Simulation summary

When the Ti-vacancy pair (Ti_Mg–V_O) in B1 MgO (charge -1, spin 3/2, about C4v symmetry, nucleus: Mg with 5 O at 2.11 to 2.15 Å, 2.81 Å from the atom with the most spin, mean of 4 alike) is calculated with DD-PBE0 on HSE06 geometries (remark: the isotropic part lacks core polarization), the ²⁵Mg isotropic hyperfine coupling constant is -7.43 MHz and the anisotropic ²⁵Mg hyperfine coupling constant b (A∥ = a + 2b) is -0.66 MHz.
We ran DFT-HSE06 on Mg on Si's site next to Si on C's site in 4H-SiC [P63mc] (4H polytype, charge +1, spin 1/2, on the hexagonal site of Si and the quasi-cubic site of C, about Cs symmetry, nucleus: Mg with 6 C at 1.97 to 2.59 Å and 5 Si at 2.32 to 2.54 Å, part of the defect, 2.46 Å from the atom with the most spin) (remark: this charge is never the stable one; the isotropic part lacks core polarization) and found that its ²⁵Mg isotropic hyperfine coupling constant is 1.02 MHz and its anisotropic ²⁵Mg hyperfine coupling constant b (A∥ = a + 2b) is -0.28 MHz.
When Mg on Al's site next to interstitial H in θ-Al2O3 [C2/m] (charge -1, spin 1/2, on the Al site with 6 O at a mean 1.93 Å, about C1 symmetry, nucleus: Mg with 6 O at 1.97 to 2.12 Å, part of the defect, 2.52 Å from the atom with the most spin) is calculated with DD-PBE0 on HSE06 geometries (remark: this charge is never the stable one; the isotropic part lacks core polarization), the ²⁵Mg isotropic hyperfine coupling constant is 0.90 MHz and the anisotropic ²⁵Mg hyperfine coupling constant b (A∥ = a + 2b) is -0.15 MHz.
We ran r2SCAN on HSE06 geometries on a substitutional Mg impurity at the B site (Mg_B) in hexagonal BN (at the measured lattice, charge 0, spin 1/2, about C1 symmetry, nucleus: Mg with 4 N at 1.90 to 2.17 Å, part of the defect, 1.99 Å from the atom with the most spin) (remark: the isotropic part lacks core polarization) and found that its ²⁵Mg isotropic hyperfine coupling constant is 7.02 MHz and its anisotropic ²⁵Mg hyperfine coupling constant b (A∥ = a + 2b) is -0.80 MHz.
When the Ge-Mg pair (Ge_Si–Mg_Si) in beta-Si3N4 [P63/m] (charge -1, spin 1/2, about Cs symmetry, nucleus: Mg with 4 N at 1.92 to 2.00 Å, part of the defect, 2.0 Å from the atom with the most spin) is calculated with PBEsol on HSE06 geometries (remark: the isotropic part lacks core polarization), the ²⁵Mg isotropic hyperfine coupling constant is 2.33 MHz and the anisotropic ²⁵Mg hyperfine coupling constant b (A∥ = a + 2b) is -0.15 MHz.